* CeBaN2 in P63/mmc, No. 194, (11-20) surface, 9.1 Å film: DFT-PBEsol EA 1.29 eV
* NiBaO2 in Cmcm, No. 63, (100) surface, 11.3 Å film: DFT-HSE06 EA 2.35 eV
* CuScSSe in C2/m, No. 12, (001) surface, 11.7 Å film: DFT-PBEsol EA 3.84 eV
* Hg2MgSeTe2 in Cm, No. 8, (010) surface, 4.5 Å film: PBEsol+D3 EA 3.56 eV
* Ta2W2O11 in R-3m, sheet, 2 layers: r2SCAN+D3(BJ) EA 5.87 eV
* BiSrO2Cl in P21/m, No. 11, (010) surface, 4.2 Å film: DFT-r2SCAN EA 2.49 eV
* ZnCaP in C2/m, No. 12, (001) surface, 12.5 Å film: DFT-HSE06 EA 1.82 eV
* CdKSbCl6 in P312, No. 149, (11-20) surface, 3.4 Å film: DFT-r2SCAN EA 4.24 eV
* Zn3Sb2 (trizinc diantimonide) in P-1, No. 2, (100) surface, 16.9 Å film: DFT-HSE06 EA 3.92 eV
* chalcopyrite lithium aluminum ditelluride, (110) surface, 15.7 Å film: HISS EA 3.35 eV
* KBS2 in R-3c, (10-11) surface, 10.7 Å film: HSE12s EA 2.38 eV
* BiBO3 (bismuth orthoborate) in P21/c, No. 14, (001) surface, 7.9 Å film: PBEsol+D3(BJ) EA 2.47 eV
* half-Heusler lithium zinc arsenide in F-43m, No. 216, (110) surface, 8.3 Å film: HISS+SOC EA 2.63 eV
* CaMgGe in Pnma, (100) surface, 18.5 Å film: optB86b-vdW EA 2.33 eV
* YBiO4 in P2/c, (001) surface, 8.2 Å film: DFT (LDA) EA 6.41 eV
* RhNiF6 in R-3, No. 148, (10-10) surface, 4.3 Å film: HSE12s (remark: doubtful: this k-mesh is coarse for a metal) EA 8.20 eV
* Cd2HgS2Te in Imm2, (100) surface, 12.9 Å film: TPSS EA 4.27 eV
* GaIn3Se3S, neutral Se vacancy (site 3 of 3) in a sheet, 32-atom cell: r2SCAN+D3(BJ)-ATM (remark: doubtful) EA 4.34 eV
* In4S3Se3 in Pm, sheet, 1 layer: r2SCAN+D3(BJ) (remark: doubtful) EA 4.40 eV
* wolframite-type MgWO4 in P2/c, (001) surface, 4.9 Å film: DFT-PBEsol EA 3.36 eV
* MnPt2Se6, neutral Se-on-Pt antisite in a sheet, 27-atom cell: mBEEF EA 5.02 eV
* CdBr2 (cadmium dibromide) in R-3m, No. 166, 2D form, 2 layers: DFT (LDA) EA 3.89 eV
* AgGaTe2 (silver gallium ditelluride) in P21/c, No. 14, (010) surface, 12.2 Å film: SOGGA EA 4.07 eV
* Ga2SSe2 in Cm, No. 8, (010) surface, 5.6 Å film: DFT-PBEsol EA 4.02 eV
* CdMgSSe in P3m1, No. 156, (11-20) surface, 10.4 Å film: DFT-r2SCAN EA 3.74 eV
* RuTl2Cl2Br4 in C2/m, No. 12, (001) surface, 11.7 Å film: HISS EA 5.09 eV
* ZrRb2Br6, (111)-oriented slab, about 12 Å thick (on the ordered crystal's own axes), with Tl for the outermost Rb: DFT-HSE06 EA 3.71 eV
* NaSnBr3 (sodium tin tribromide) in Cmc21, No. 36, 2D form, 1 layer: DFT (LDA) EA 4.38 eV
* ordered Hf0.75Ti0.25Se2 in R-3m, No. 166, 2D form, 2 layers: rev-vdW-DF2 EA 5.49 eV
* In2B2As3Sb in Cm, No. 8, (010) surface, 9.3 Å film: r2SCAN+SOC EA 4.32 eV
* ReNb3Se8 in Cm, No. 8, 2D form, 1 layer: HSEsol (remark: doubtful: this k-mesh is coarse for a metal) EA 5.26 eV
* SrAs in P-6m2, (11-20) surface, 14.4 Å film: DFT-HSE06 (remark: doubtful: this k-mesh is coarse for a metal) EA 2.33 eV